First-principles data

* gaseous n-C5H12, name: pentane: G0W0@ωB97X-D3(BJ)//ωB97X-D3(BJ) (remark: not checked against measurements) E_B of occupied level 13 (numbered from the HOMO, degenerate levels grouped) 22.1 eV, E_B of occupied level 14 (numbered from the HOMO, degenerate levels grouped) 24.1 eV, E_B of occupied level 15 (numbered from the HOMO, degenerate levels grouped) 25.5 eV
* gaseous Rh(Me-amd)(C2H4)2, name: (N,N'-dimethylacetamidinato)bis(ethylene)rhodium: G0W0@ωB97X-D3(BJ)//ωB97X-D3(BJ) (remark: not checked against measurements) E_B of occupied level 13 (numbered from the HOMO, degenerate levels grouped) 13.9 eV, E_B of occupied level 14 (numbered from the HOMO, degenerate levels grouped) 14.3 eV, E_B of occupied level 15 (numbered from the HOMO, degenerate levels grouped) 14.4 eV, E_B of occupied level 16 (numbered from the HOMO, degenerate levels grouped) 14.6 eV, E_B of occupied level 17 (numbered from the HOMO, degenerate levels grouped) 15.1 eV, E_B of occupied level 18 (numbered from the HOMO, degenerate levels grouped) 15.6 eV